Relaxed structures from a DFT study of C on O's site next to Hf on Al's site in Al2O3 (R-3c)

They can include metastable forms and reference structures, such as a clean host or a free molecule. Learned potentials proposed many of the starting structures, and made any amorphous part.

A periodic cell (Al75CHfO113, charge +1), relaxed in HSE06:
190
Lattice="4.7529 10.9763 -4.3267 7.1293 -9.6043 -4.3267 -11.8822 -1.372 -4.3267" pbc="T T T"
O -0.734 -1.492 -11.896
O 1.64 0.126 -11.901
O -0.946 1.318 -11.882
Al 0.001 -0.033 -11.039
Al 0.002 -2.758 -10.568
Al -2.386 1.353 -10.578
Al 2.379 1.364 -10.571
O 0.724 1.264 -9.752
O -1.645 2.85 -9.784
O 0.92 4.117 -9.756
O -1.647 5.369 -9.77
O 0.939 -4.111 -9.722
O -1.634 -2.843 -9.715
O 3.1 -2.847 -9.737
O 0.727 -1.263 -9.736
O 5.484 -1.252 -9.744
O -4.021 -1.244 -9.735
O -1.458 -0.009 -9.731
O 3.295 -0.002 -9.739
O -4.026 1.264 -9.747
O 5.478 1.263 -9.741
O 3.095 2.856 -9.741
O -3.828 4.107 -9.748
O -1.566 -5.34 -9.642
O -3.833 -3.999 -9.645
Al -4.745 -5.405 -8.924
Al -2.378 -1.372 -8.883
Al 2.374 -1.369 -8.892
Al 7.129 -1.361 -8.886
Al -4.745 2.735 -8.899
Al -0.01 2.748 -8.928
Al 4.747 2.739 -8.901
Al -2.376 6.852 -8.904
Al 0.058 -5.478 -8.845
Al -2.344 -4.097 -8.372
Al 2.382 -4.101 -8.406
Al -4.744 -0.013 -8.423
Al -0.009 -0.011 -8.414
Al 4.753 -0.004 -8.418
Al 9.501 0.002 -8.408
Al -2.396 4.111 -8.443
Al 2.368 4.113 -8.42
Al -4.755 8.236 -8.408
Al -4.81 -8.339 -8.324
O -0.931 -9.598 -7.566
O -3.12 -8.305 -7.619
O -5.437 -6.759 -7.648
O -3.292 -5.496 -7.601
O 1.467 -5.481 -7.555
O -5.483 -4.233 -7.566
O 4.01 -4.222 -7.565
O 1.646 -2.629 -7.565
O 6.328 -2.568 -7.574
O -5.664 -1.383 -7.573
O -0.918 -1.371 -7.562
O 3.815 -1.362 -7.573
O 8.57 -1.356 -7.565
O -3.108 -0.121 -7.574
O 1.639 -0.117 -7.582
O 6.396 -0.092 -7.573
O -5.453 1.472 -7.577
O -0.754 1.47 -7.598
O 4.026 1.48 -7.59
O 8.769 1.485 -7.58
O -3.298 2.737 -7.588
O 1.447 2.733 -7.583
O 6.207 2.749 -7.572
O -5.449 4.009 -7.565
O -0.759 3.991 -7.634
O 8.791 4.002 -7.597
O -7.869 5.592 -7.551
O -3.105 5.604 -7.59
O 1.641 5.59 -7.554
O -5.677 6.863 -7.566
O -0.927 6.86 -7.58
O -3.107 8.127 -7.574
O -0.711 -6.753 -7.548
O -0.709 -4.22 -7.528
O -3.088 -2.626 -7.541
O 4.009 4.011 -7.547
Al -7.118 -6.864 -6.758
Al 2.376 1.346 -6.752
Al -0.05 5.471 -6.769
Al -2.37 -6.853 -6.734
Al 2.373 -6.865 -6.726
Al -4.746 -2.744 -6.728
Al 0.003 -2.737 -6.713
Al 4.718 -2.727 -6.719
Al 9.471 -2.71 -6.661
Al -7.052 1.312 -6.719
Al -2.408 1.355 -6.738
Al 7.132 1.375 -6.735
Al -4.741 5.498 -6.724
Al 4.772 5.51 -6.737
Al -2.376 9.608 -6.732
Al 2.372 -9.608 -6.251
Al -4.744 -5.484 -6.267
Al 4.745 -5.483 -6.262
Al 2.365 -1.387 -6.251
Al -0.067 2.671 -6.319
Al 4.782 2.73 -6.27
Al -2.395 6.882 -6.259
Al 2.358 6.914 -6.275
Al 0.003 -5.481 -6.224
Al -7.129 -1.396 -6.247
Al -2.375 -1.38 -6.241
Al 7.112 -1.343 -6.244
Al -4.745 2.746 -6.248
Al -9.231 2.789 -6.184
Al 7.144 6.861 -6.249
O 7.964 -5.202 -5.903
O 0.536 4.183 -5.522
O 3.103 -8.121 -5.412
O 0.919 -6.859 -5.396
O 5.739 -6.821 -5.4
O -1.655 -5.602 -5.401
O 3.109 -5.605 -5.405
O -8.777 -4.002 -5.407
O -4.02 -4.013 -5.409
O 0.733 -4.004 -5.39
O 5.486 -3.992 -5.424
O -6.205 -2.754 -5.408
O -1.453 -2.742 -5.394
O 3.292 -2.748 -5.404
O -8.783 -1.479 -5.406
O -4.025 -1.492 -5.4
O 0.724 -1.488 -5.403
O 5.471 -1.479 -5.398
O -6.392 0.092 -5.405
O -1.658 0.105 -5.409
O 3.104 0.065 -5.401
O 0.911 1.349 -5.436
O -8.545 1.358 -5.384
O -3.844 1.359 -5.414
O 5.683 1.367 -5.41
O 3.153 2.513 -5.425
O -6.375 2.621 -5.381
O -1.686 2.606 -5.435
O -4.032 4.228 -5.411
O 5.472 4.237 -5.404
O -1.515 5.506 -5.416
O 3.35 5.612 -5.402
O 0.729 6.711 -5.379
O 5.51 6.766 -5.394
O 3.101 8.365 -5.407
O 0.922 9.605 -5.411
Al 4.736 -8.232 -4.581
Al -2.373 -4.115 -4.571
Al 2.379 -4.12 -4.564
Al -9.498 0.002 -4.563
Al -4.749 -0.011 -4.563
Al -0.016 -0.009 -4.572
Al 4.768 -0.008 -4.564
Al -2.413 4.086 -4.584
Hf 2.261 4.141 -4.573
Al 4.748 8.245 -4.561
Al 2.376 -6.858 -4.089
Al -4.758 -2.743 -4.09
Al 0.003 -2.741 -4.079
Al 4.747 -2.741 -4.083
Al 2.398 1.255 -4.09
Al -7.111 1.372 -4.063
Al -2.387 1.364 -4.092
Al -0.185 5.54 -4.068
Al 4.825 5.529 -4.065
O 3.839 -4.122 -3.253
O -1.014 4.071 -3.294
O 1.657 -5.378 -3.241
O -0.924 -4.11 -3.248
O -3.112 -2.854 -3.239
O 1.651 -2.864 -3.236
O -5.483 -1.263 -3.246
O -0.734 -1.259 -3.242
O 4.024 -1.27 -3.232
O -3.3 -0.003 -3.245
O 1.443 -0.041 -3.236
O 4.048 1.234 -3.241
O -5.479 1.251 -3.234
O -0.73 1.259 -3.249
O 1.675 2.664 -3.227
O -3.129 2.835 -3.245
O 3.964 4.109 -3.191
C 1.376 5.224 -2.913
Al 0.015 2.757 -2.459
Al -2.375 -1.356 -2.403
Al 2.373 -1.389 -2.391
Al 0.001 0.016 -1.926
O 0.916 -1.355 -1.069
O -1.645 -0.092 -1.084
O 0.726 1.563 -1.061

A periodic cell (Al75CHfO113, net moment 1 μB), relaxed in HSE06:
190
Lattice="4.7529 10.9763 -4.3267 7.1293 -9.6043 -4.3267 -11.8822 -1.372 -4.3267" pbc="T T T"
O -0.737 -1.488 -11.899
O 1.6 0.086 -11.907
O -0.929 1.376 -11.897
Al -0.023 -0.002 -11.055
Al -0.004 -2.721 -10.586
Al -2.375 1.376 -10.583
Al 2.353 1.352 -10.56
O -4.015 1.254 -9.766
O 5.475 1.27 -9.757
O -1.695 -5.349 -9.72
O -3.852 -4.105 -9.728
O 0.941 -4.038 -9.727
O -1.652 -2.847 -9.741
O 3.116 -2.841 -9.73
O -4.019 -1.264 -9.747
O 5.48 -1.263 -9.735
O 0.724 -1.248 -9.733
O -1.457 0.003 -9.74
O 3.291 -0.009 -9.715
O 0.717 1.263 -9.728
O -1.647 2.856 -9.734
O 3.091 2.852 -9.731
O -3.826 4.108 -9.749
O 0.897 4.129 -9.716
O -1.658 5.376 -9.73
Al -4.759 -5.486 -8.89
Al -0.019 -5.345 -8.888
Al -2.37 -1.371 -8.899
Al 2.372 -1.376 -8.886
Al 7.128 -1.375 -8.89
Al -4.75 2.731 -8.917
Al -0.009 2.745 -8.883
Al 4.745 2.745 -8.888
Al -2.385 6.854 -8.888
Al -4.766 -8.223 -8.412
Al -2.404 -4.108 -8.408
Al 2.395 -4.111 -8.412
Al -4.735 -0.026 -8.443
Al 0.004 0.003 -8.414
Al 4.745 -0.001 -8.407
Al 9.502 -0.005 -8.415
Al -2.376 4.116 -8.415
Al 2.373 4.129 -8.382
Al -4.758 8.215 -8.414
O -5.441 1.453 -7.662
O -3.123 -8.348 -7.552
O -5.491 -6.745 -7.567
O -3.33 -5.472 -7.553
O -5.495 -4.225 -7.566
O -0.738 -4.171 -7.569
O 4.034 -4.222 -7.562
O -3.106 -2.63 -7.573
O 1.658 -2.625 -7.563
O 6.4 -2.63 -7.57
O -5.669 -1.396 -7.6
O -0.916 -1.365 -7.573
O 3.835 -1.37 -7.563
O 8.581 -1.374 -7.571
O -3.094 -0.121 -7.583
O 1.648 -0.109 -7.569
O 6.401 -0.11 -7.583
O -0.722 1.484 -7.572
O 4.023 1.485 -7.576
O 8.78 1.479 -7.581
O -3.277 2.738 -7.578
O 1.454 2.748 -7.567
O 6.204 2.742 -7.581
O -5.445 4.034 -7.634
O -0.73 4.005 -7.567
O 4.025 4.004 -7.568
O 8.779 4.006 -7.571
O -7.855 5.595 -7.566
O -3.1 5.599 -7.573
O -5.679 6.863 -7.577
O -0.923 6.858 -7.564
O -3.109 8.104 -7.57
O -1.013 -9.73 -7.549
O -0.849 -6.605 -7.451
O 1.451 -5.455 -7.526
O 1.639 5.603 -7.549
Al -7.065 1.349 -6.823
Al -7.137 -6.862 -6.729
Al -2.461 -6.84 -6.666
Al 2.416 -6.815 -6.699
Al -4.752 -2.746 -6.734
Al 0.009 -2.719 -6.723
Al 4.754 -2.74 -6.726
Al 9.502 -2.743 -6.724
Al -2.362 1.358 -6.734
Al 2.375 1.372 -6.729
Al 7.133 1.373 -6.745
Al -4.753 5.496 -6.732
Al -0.005 5.488 -6.72
Al 4.75 5.49 -6.725
Al -2.376 9.563 -6.71
Al -7.135 -1.408 -6.267
Al -2.364 -1.378 -6.259
Al 7.125 -1.372 -6.252
Al -9.508 2.737 -6.256
Al 4.753 2.74 -6.252
Al -4.685 2.77 -6.279
Al 2.405 -9.609 -6.239
Al -4.78 -5.471 -6.244
Al -0.026 -5.451 -6.206
Al 4.767 -5.478 -6.247
Al 2.382 -1.37 -6.247
Al 0.002 2.746 -6.244
Al -2.377 6.848 -6.246
Al 2.373 6.854 -6.239
Al 7.127 6.854 -6.246
O -6.34 0.017 -5.456
C -6.439 2.74 -5.523
O 3.114 -8.115 -5.392
O 0.914 -6.86 -5.416
O 5.668 -6.855 -5.407
O -1.673 -5.579 -5.352
O 3.114 -5.594 -5.398
O 7.848 -5.6 -5.405
O -8.784 -4.016 -5.406
O -4.034 -4.005 -5.4
O 0.724 -3.991 -5.39
O 5.48 -4 -5.403
O -6.21 -2.76 -5.409
O -1.454 -2.739 -5.4
O 3.296 -2.744 -5.403
O -8.791 -1.509 -5.413
O -4.007 -1.508 -5.417
O 0.732 -1.48 -5.406
O 5.476 -1.486 -5.415
O -1.634 0.104 -5.418
O 3.104 0.111 -5.41
O -8.734 1.279 -5.449
O -3.797 1.355 -5.42
O 0.923 1.37 -5.411
O 5.675 1.358 -5.434
O -1.639 2.633 -5.404
O 3.105 2.629 -5.413
O 0.727 4.23 -5.408
O 5.478 4.225 -5.421
O -3.982 4.267 -5.416
O -1.445 5.493 -5.402
O 3.296 5.486 -5.406
O 5.474 6.749 -5.417
O 0.727 6.751 -5.399
O 3.1 8.34 -5.405
O 0.921 9.597 -5.407
Al 4.758 -8.234 -4.565
Al 2.377 -4.112 -4.558
Al -9.592 -0.066 -4.573
Al -4.691 -0.037 -4.593
Al 0.004 0.001 -4.57
Al 4.756 -0.003 -4.58
Al -2.36 4.122 -4.563
Al 2.373 4.114 -4.571
Al 4.749 8.226 -4.57
Al -2.389 -4.1 -4.547
Al 2.379 -6.864 -4.076
Al -4.763 -2.754 -4.085
Al -0.002 -2.746 -4.08
Al 4.747 -2.745 -4.086
Al -2.368 1.374 -4.09
Al 2.373 1.372 -4.087
Hf -7.151 1.466 -4.077
Al 0.006 5.492 -4.08
Al 4.762 5.486 -4.083
O -3.266 -0.025 -3.256
O 4.033 1.247 -3.261
O 1.629 2.856 -3.266
O 3.82 4.103 -3.266
O 1.645 -5.379 -3.248
O -0.926 -4.11 -3.233
O 3.828 -4.116 -3.244
O -3.112 -2.859 -3.24
O 1.647 -2.859 -3.243
O -5.48 -1.257 -3.246
O -0.724 -1.265 -3.244
O 4.018 -1.267 -3.247
O 1.453 0 -3.245
O -5.339 1.26 -3.211
O -0.73 1.257 -3.249
O -3.09 2.867 -3.244
O -0.915 4.122 -3.241
O 1.649 5.377 -3.241
Al -2.369 -1.386 -2.403
Al 2.366 -1.379 -2.403
Al -0.004 2.74 -2.405
Al -0.016 -0.012 -1.932
O 0.911 -1.381 -1.089
O -1.655 -0.119 -1.083
O 0.679 1.468 -1.081

A periodic cell (Al75CHfO113, charge -1), relaxed in HSE06:
190
Lattice="4.7529 10.9763 -4.3267 7.1293 -9.6043 -4.3267 -11.8822 -1.372 -4.3267" pbc="T T T"
O -0.724 -1.468 -11.898
O 1.658 0.107 -11.878
O -0.937 1.382 -11.874
Al 0.002 0.009 -11.058
Al 0.006 -2.738 -10.577
Al -2.372 1.373 -10.576
Al 2.38 1.368 -10.584
O 5.49 1.257 -9.753
O -1.667 -5.382 -9.723
O -3.842 -4.091 -9.701
O 0.919 -4.118 -9.734
O -1.643 -2.854 -9.732
O 3.094 -2.849 -9.736
O -4.011 -1.264 -9.739
O 0.725 -1.259 -9.732
O 5.484 -1.256 -9.738
O -1.455 -0.002 -9.733
O 3.3 -0.009 -9.742
O -4.016 1.258 -9.737
O 0.729 1.263 -9.729
O -1.653 2.854 -9.735
O 3.103 2.855 -9.736
O -3.823 4.112 -9.737
O 0.923 4.117 -9.724
O -1.653 5.383 -9.728
Al -4.771 -5.467 -8.864
Al -0.007 -5.497 -8.901
Al -2.372 -1.375 -8.893
Al 2.374 -1.37 -8.894
Al 7.137 -1.365 -8.893
Al -4.748 2.736 -8.893
Al -0.005 2.749 -8.896
Al 4.751 2.73 -8.918
Al -2.373 6.865 -8.891
Al -4.76 -8.226 -8.405
Al -2.382 -4.122 -8.408
Al 2.365 -4.118 -8.41
Al -4.75 -0.005 -8.414
Al -0.001 -0.001 -8.417
Al 4.761 -0.016 -8.429
Al 9.511 0.008 -8.416
Al -2.385 4.117 -8.416
Al 2.382 4.113 -8.412
Al -4.752 8.242 -8.408
O -0.917 -9.61 -7.561
O -3.103 -8.343 -7.555
O -0.724 -6.744 -7.556
O 1.452 -5.487 -7.567
O -5.488 -4.227 -7.558
O -0.73 -4.229 -7.573
O 3.997 -4.217 -7.56
O -3.097 -2.634 -7.565
O 1.64 -2.636 -7.572
O 6.38 -2.609 -7.565
O -5.646 -1.391 -7.579
O -0.921 -1.372 -7.576
O 3.829 -1.378 -7.575
O 8.585 -1.35 -7.567
O -3.105 -0.117 -7.575
O 1.654 -0.128 -7.587
O 6.407 -0.111 -7.578
O -5.47 1.482 -7.573
O -0.744 1.48 -7.584
O 4.047 1.459 -7.628
O 8.783 1.485 -7.574
O -3.294 2.74 -7.572
O 1.46 2.743 -7.562
O 6.23 2.73 -7.589
O -5.435 4.022 -7.577
O -0.746 4.002 -7.599
O 4.039 4.01 -7.58
O 8.772 4.006 -7.572
O -7.84 5.633 -7.562
O -3.103 5.608 -7.573
O 1.655 5.599 -7.56
O -5.663 6.873 -7.559
O -0.925 6.869 -7.577
O -3.101 8.125 -7.573
O -5.494 -6.746 -7.538
O -3.3 -5.475 -7.54
O -7.884 2.837 -7.535
Al -7.131 -6.866 -6.724
Al -2.378 -6.859 -6.726
Al 2.374 -6.86 -6.733
Al -4.746 -2.749 -6.728
Al -0.008 -2.749 -6.733
Al 4.739 -2.741 -6.722
Al 9.51 -2.725 -6.718
Al 2.398 1.332 -6.74
Al -7.136 1.384 -6.721
Al -2.391 1.363 -6.73
Al 7.153 1.354 -6.732
Al -4.743 5.498 -6.724
Al -0.03 5.496 -6.745
Al 4.765 5.516 -6.739
Al -2.373 9.609 -6.736
Al 2.38 -9.603 -6.256
Al -0.001 -5.49 -6.253
Al -7.119 -1.372 -6.254
Al -2.377 -1.377 -6.254
Al -0.036 2.704 -6.267
Al 4.832 2.727 -6.309
Al 2.378 6.899 -6.258
Al 7.153 6.862 -6.252
Al -4.757 -5.492 -6.236
Al 4.747 -5.481 -6.247
Al 2.366 -1.392 -6.247
Al 7.128 -1.373 -6.246
Al -9.579 2.698 -6.174
Al -4.751 2.748 -6.249
Al -2.39 6.874 -6.248
O 0.909 1.32 -5.474
O 3.238 2.477 -5.536
O 0.567 4.259 -5.482
O 3.105 -8.121 -5.411
O 0.922 -6.865 -5.41
O 5.656 -6.858 -5.408
O -1.647 -5.602 -5.404
O 3.1 -5.601 -5.407
O -8.767 -4 -5.407
O -4.025 -4.006 -5.398
O 0.728 -4.009 -5.415
O 5.467 -3.995 -5.395
O 3.29 -2.752 -5.404
O -6.203 -2.743 -5.407
O -1.461 -2.748 -5.421
O -8.779 -1.479 -5.411
O -4.021 -1.488 -5.407
O 0.714 -1.496 -5.416
O 5.479 -1.485 -5.406
O -6.387 0.104 -5.406
O -1.66 0.105 -5.417
O 3.102 0.053 -5.391
O -3.836 1.366 -5.411
O 5.709 1.354 -5.425
O -6.37 2.633 -5.381
O -1.668 2.624 -5.408
O -4.025 4.233 -5.405
O 5.505 4.233 -5.435
O -1.501 5.522 -5.399
O 3.407 5.653 -5.435
O 0.718 6.761 -5.419
O 5.543 6.784 -5.397
O 3.107 8.37 -5.408
O 0.919 9.608 -5.413
O 7.812 -5.567 -5.307
O -8.531 1.384 -5.34
Al 4.754 -8.228 -4.567
Al -2.368 -4.117 -4.568
Al 2.37 -4.121 -4.566
Al -9.519 0.009 -4.584
Al -4.755 -0.004 -4.57
Al -0.014 -0.001 -4.568
Al 4.767 -0.004 -4.57
Hf 2.366 3.982 -4.568
Al -2.386 4.123 -4.56
Al 4.758 8.246 -4.564
Al 2.381 -6.861 -4.095
Al -4.75 -2.742 -4.089
Al 0.004 -2.736 -4.094
Al 4.746 -2.745 -4.081
Al -7.124 1.369 -4.074
Al -2.389 1.369 -4.087
Al -0.049 5.515 -4.064
Al 4.818 5.551 -4.09
Al 2.379 1.267 -4.004
O 1.655 -5.378 -3.252
O -0.912 -4.099 -3.275
O 3.833 -4.12 -3.24
O -3.103 -2.85 -3.245
O 1.654 -2.87 -3.249
O -5.479 -1.265 -3.249
O -0.745 -1.277 -3.249
O 4.03 -1.275 -3.233
O 1.427 -0.095 -3.246
O -3.309 -0.004 -3.249
O -0.772 1.217 -3.237
O 4.095 1.221 -3.248
O -5.478 1.256 -3.239
C 1.676 2.789 -3.161
O -3.12 2.853 -3.25
O -0.981 4.147 -3.233
O 1.585 5.501 -3.217
Al -2.376 -1.36 -2.404
Al 2.379 -1.398 -2.391
Al -0.02 2.729 -2.417
Al -0.001 0 -1.913
O 0.925 -1.378 -1.071
O -1.66 -0.11 -1.079
O 0.669 1.428 -0.975

A periodic cell (Al75CHfO113, charge +1), relaxed in DD-r2SCAN (32.2% exact exchange):
190
Lattice="4.7188 10.8976 -4.2966 7.0782 -9.5354 -4.2966 -11.797 -1.3622 -4.2966" pbc="T T T"
O -0.728 -1.478 -11.812
O 1.629 0.127 -11.818
O -0.937 1.313 -11.799
Al 0.001 -0.029 -10.961
Al 0.004 -2.735 -10.494
Al -2.368 1.346 -10.505
Al 2.363 1.356 -10.498
O 0.931 -4.08 -9.654
O 3.078 -2.823 -9.669
O 0.723 -1.251 -9.667
O -3.991 -1.234 -9.667
O 5.446 -1.242 -9.675
O -1.447 -0.006 -9.663
O 3.271 0 -9.671
O -3.997 1.258 -9.678
O 0.72 1.258 -9.682
O 5.44 1.257 -9.673
O -1.632 2.831 -9.714
O 3.074 2.837 -9.672
O -3.801 4.08 -9.679
O 0.913 4.089 -9.686
O -1.634 5.333 -9.701
O -1.556 -5.3 -9.575
O -3.804 -3.97 -9.577
O -1.62 -2.819 -9.645
Al -4.709 -5.367 -8.861
Al -0.01 2.73 -8.863
Al 0.058 -5.437 -8.782
Al -2.36 -1.359 -8.819
Al 2.357 -1.356 -8.828
Al 7.079 -1.349 -8.822
Al -4.711 2.717 -8.836
Al 4.714 2.721 -8.838
Al -2.358 6.805 -8.841
Al -4.71 -0.011 -8.364
Al -0.008 -0.009 -8.356
Al 4.72 -0.002 -8.36
Al -2.379 4.084 -8.384
Al 2.352 4.086 -8.362
Al -4.773 -8.275 -8.269
Al -2.327 -4.066 -8.312
Al 2.365 -4.07 -8.347
Al 9.434 0.005 -8.35
Al -4.721 8.179 -8.349
O -3.097 -8.243 -7.564
O -5.398 -6.709 -7.593
O -0.753 3.965 -7.58
O -0.922 -9.528 -7.512
O -0.706 -6.703 -7.495
O -3.266 -5.454 -7.546
O 1.458 -5.44 -7.502
O -5.443 -4.2 -7.513
O -0.704 -4.187 -7.474
O 3.981 -4.189 -7.512
O -3.065 -2.605 -7.487
O 1.634 -2.609 -7.511
O 6.281 -2.548 -7.521
O -5.622 -1.371 -7.519
O -0.91 -1.359 -7.508
O 3.789 -1.351 -7.52
O 8.51 -1.344 -7.51
O -3.086 -0.117 -7.521
O 1.628 -0.113 -7.528
O 6.351 -0.088 -7.52
O -5.414 1.463 -7.523
O -0.748 1.461 -7.544
O 3.998 1.47 -7.537
O 8.707 1.476 -7.526
O -3.273 2.72 -7.534
O 1.439 2.717 -7.526
O 6.164 2.731 -7.519
O -5.41 3.983 -7.511
O 3.98 3.984 -7.492
O 8.728 3.976 -7.543
O -7.811 5.555 -7.497
O -3.084 5.565 -7.536
O 1.63 5.551 -7.498
O -5.635 6.816 -7.512
O -0.919 6.813 -7.526
O -3.085 8.071 -7.521
Al -7.065 -6.813 -6.71
Al -2.352 -6.802 -6.685
Al 2.356 -6.814 -6.678
Al -4.711 -2.723 -6.68
Al 0.003 -2.715 -6.665
Al 4.685 -2.705 -6.67
Al -7.002 1.305 -6.67
Al -2.39 1.347 -6.69
Al 2.36 1.337 -6.704
Al 7.083 1.366 -6.687
Al -0.05 5.434 -6.721
Al -4.706 5.461 -6.675
Al 4.738 5.473 -6.689
Al -2.358 9.541 -6.683
Al 9.407 -2.684 -6.61
Al -0.068 2.654 -6.274
Al 2.356 -9.537 -6.207
Al -4.709 -5.442 -6.223
Al 0.003 -5.439 -6.181
Al 4.711 -5.442 -6.218
Al -7.077 -1.384 -6.203
Al -2.358 -1.368 -6.197
Al 2.349 -1.376 -6.207
Al 7.062 -1.332 -6.2
Al -4.711 2.728 -6.205
Al 4.751 2.711 -6.227
Al -2.379 6.836 -6.216
Al 7.094 6.814 -6.205
Al 2.342 6.868 -6.231
Al -9.169 2.769 -6.139
O 7.906 -5.172 -5.85
O 0.526 4.156 -5.48
O 3.082 -8.061 -5.373
O 0.912 -6.808 -5.357
O 5.696 -6.77 -5.362
O -1.641 -5.559 -5.362
O 3.087 -5.562 -5.366
O -8.713 -3.971 -5.369
O -3.99 -3.983 -5.37
O 0.729 -3.974 -5.351
O 5.448 -3.962 -5.386
O -6.16 -2.732 -5.37
O -1.443 -2.72 -5.356
O 3.269 -2.727 -5.365
O -8.718 -1.466 -5.368
O -3.995 -1.478 -5.362
O 0.72 -1.474 -5.365
O 5.433 -1.466 -5.36
O -6.345 0.092 -5.366
O -1.645 0.105 -5.37
O 3.083 0.064 -5.362
O 0.906 1.343 -5.395
O -3.817 1.352 -5.375
O 5.643 1.358 -5.372
O 3.135 2.492 -5.387
O -1.674 2.59 -5.396
O -4.003 4.199 -5.373
O 5.433 4.207 -5.365
O -1.508 5.469 -5.379
O 3.328 5.578 -5.364
O 5.473 6.721 -5.355
O 3.08 8.306 -5.369
O 0.915 9.538 -5.372
O -8.483 1.35 -5.345
O -6.329 2.606 -5.343
O 0.724 6.665 -5.34
Al -2.396 4.059 -4.55
Al 4.703 -8.171 -4.547
Al -2.355 -4.083 -4.537
Al 2.363 -4.088 -4.53
Al -9.429 0.004 -4.53
Al -4.714 -0.008 -4.53
Al -0.015 -0.006 -4.537
Al 4.735 -0.006 -4.53
Hf 2.248 4.11 -4.547
Al 4.715 8.189 -4.527
Al 2.36 -6.807 -4.061
Al -4.723 -2.721 -4.062
Al 0.004 -2.719 -4.05
Al 4.715 -2.72 -4.055
Al 2.383 1.246 -4.06
Al -2.369 1.357 -4.064
Al -7.059 1.364 -4.034
Al -0.188 5.502 -4.043
Al 4.791 5.493 -4.036
O -1.007 4.044 -3.271
O 1.645 -5.338 -3.218
O -0.916 -4.078 -3.225
O 3.813 -4.09 -3.229
O -3.09 -2.831 -3.215
O 1.639 -2.841 -3.212
O -5.443 -1.252 -3.223
O 3.996 -1.26 -3.209
O -0.728 -1.248 -3.218
O -3.275 -0.001 -3.222
O 1.434 -0.039 -3.212
O -5.439 1.245 -3.21
O 4.02 1.228 -3.218
O -0.724 1.253 -3.225
O 1.664 2.645 -3.202
O -3.108 2.816 -3.222
O 3.935 4.083 -3.167
C 1.368 5.194 -2.897
Al 2.357 -1.378 -2.373
Al -2.357 -1.344 -2.384
Al 0.015 2.74 -2.439
Al 0.002 0.018 -1.912
O 0.91 -1.343 -1.06
O -1.632 -0.088 -1.075
O 0.722 1.552 -1.053
